DFT results

## ferroelectric orthorhombic HfO2, substitutional fluorine impurity at the oxygen site next to hydrogen at an interstitial site, charge -1, spin 1/2, on the O site with 3 Hf at a mean 2.10 Å, about C1 symmetry, nucleus: O with 4 Hf at 2.10 to 2.24 Å, 3.93 Å from the atom with the most spin
HSE06 results
remark: this charge is never the stable one; the electron may be partly the host's own
smallest-magnitude principal value of the ¹⁷O hyperfine tensor: -8.68 MHz
principal component of A(¹⁷O) with the second-largest magnitude: -8.78 MHz
¹⁷O A-tensor eigenvalue of largest magnitude: -19.7 MHz
core-polarization contribution to the ¹⁷O isotropic hyperfine coupling constant: 2.10 MHz

## (101)-oriented alpha-cristobalite SiO2 with 4.9 Q3 Si-OH surface sites per nm², band of the symmetric N-C stretch of CH3 bonded to N (one mode per cell) at the reacting site before the step O-Hf(C5H5)(NMe2)(OH)* + H2O → O-Hf(C5H5)(OH)2* + HNMe2 (earlier: HfCp(NMe2)3 binds at O-H and loses NMe2 as HNMe2, then H2O replaces the grafted group's NMe2 with OH, releasing HNMe2), 1.6 nm² cell
rev-vdW-DF2 results
remark: not checked against measurements
IR intensity per cell from the dynamic dipole normal to the surface: 78 km/mol

## α-Al2O3 in #167, substitutional carbon impurity at the aluminum site next to a substitutional calcium impurity at the aluminum site, charge -1, spin 1/2, about C1 symmetry, nucleus: O with 1 C at 1.34 Å, 2 Al at 1.89 to 2.10 Å and 1 Ca at 2.11 Å, 1.34 Å from the atom with the most spin
HSE06 results
isotropic ¹⁷O HFCC: -41.1 MHz
anisotropic ¹⁷O hyperfine coupling constant b (A∥ = a + 2b): -13.8 MHz
¹⁷O quadrupole coupling constant: -8.81 MHz
quadrupolar asymmetry parameter η_Q: 0.21
local spin population from Voronoi analysis: 0.070 electrons
s-orbital spin population in the atom's PAW sphere: 0.004 electrons

## β-phase Si3N4(0001) at coverages of 6.0 NH2 nm⁻² and 6.0 NH nm⁻², reaction N-H* + YCp3 → N-Y(C5H5)2* + CpH (first ligand exchange), 1.50 nm² cell
r2SCAN+rVV10 results
vacuum-aligned highest occupied eigenvalue of the initial slab: -4.24 eV
pre-reaction slab LUMO (vs. vacuum): -0.54 eV
μ_z(TS) − μ_z(initial surface) per cell with z pointing out of the surface: -0.13 e Å
TS partial charge on the reacting N atom (Hirshfeld partitioning): -0.38 e

## a-InGaZnO (In:Ga:Zn = 1:3:6), Zn atom (with a share of the trapped electrons; neighbours O at 1.97, 2.08 and 2.12 Å; nearest metal In at 2.59 Å; 4.32 Å from the defect) at interstitial H (charge -1; as a hydroxyl; nearest metals Zn at 2.4 Å, Zn at 2.4 Å, Ga at 2.6 Å, In at 2.7 Å and Ga at 3.0 Å)
r2SCAN results
remark: such values missed their lab check; a learned potential made the glass; metals trap two of the electrons, and in HSE06 such forms are almost never as stable as charge +1; includes a lasting rearrangement of the glass
nuclear quadrupole coupling constant C_Q of ⁶⁷Zn: 24.8 MHz
η_Q: 0.54

## 4H-SiC, substitutional beryllium impurity at the silicon site next to a substitutional nitrogen impurity at the carbon site, 4H polytype, charge 0, spin 1/2, on the hexagonal site of C and the hexagonal site of Si, about Cs symmetry, nucleus: N with 3 Si at 1.85 Å and 1 Be at 1.89 Å, part of the defect, 3.25 Å from the atom with the most spin
HSE06 results
principal component of A(¹⁴N) with the smallest absolute value: -0.33 MHz
intermediate-magnitude principal value of the ¹⁴N hyperfine tensor: -0.41 MHz
largest-magnitude principal component of the nitrogen-14 hyperfine interaction: 1.42 MHz
core polarisation term of the ¹⁴N isotropic HFCC: -0.47 MHz

## unmodified NiAl (110) surface, ordered monolayer of the carboxylic acid C7HF5O2 (R-COOH → RCOO* + ½ H2, R = pentafluorophenyl), 2.89 molecules per nm², 1 per cell
rev-vdW-DF2 results
remark: this kind of calculation missed its lab check
monolayer thickness (top atom of the uncoated surface to top atom of the molecules, excluding H): 8.3 Å

## reaction Sc(N(CH3)2)3* → Sc(CH3NCH2)(N(CH3)2)2* + H* on Al/Sc-terminated Al3Sc(111) precovered with 6.9 CH3 per nm², 2.03 nm² cell
harmonic transition-state theory on RPBE//rev-vdW-DF2 results
remark: may be too fast, as any rise to the separated fragments isn't counted
log10(s_r) at 300 °C, with s_r the reactive sticking coefficient without blocking by the layer: -19.8